Calculated properties

Within r2SCAN ΔSCF on r2SCAN+rVV10 geometries, a Hf atom (in C7H12HfNO; bonded to O, N and 5 C, and to 3 O of the surface) of the adsorbed product of the step O-Hf(C5H5)(NMe2)2* + H2O → O-Hf(C5H5)(NMe2)(OH)* + HNMe2 (earlier: HfCp(NMe2)3 binds at O-H and loses NMe2 as HNMe2) on hydroxylated (0001) surface of hexagonal La2O3 with 10.0 OH groups per nm² (surface concentration Γ = 0.83 nm⁻²) (remark: not checked against measurements; one of several forms of this termination; the surface is metastable, as it has a lower form; the product may have lower forms; less sure for a transition metal in a compound) is found to have an initial-state part of the Hf 4f7/2 shift (relative to Hf bonded to 3 N and 5 C in gaseous HfCp(NMe2)3) of 0.05 eV.